First-principles data

At the PBEsol level, Lu on the Ba site in barium ruthenium nitride Ba₂RuN₂ [I4/mmm, No. 139] (site fraction 1/10) shows a substitutional energy of -0.7 eV.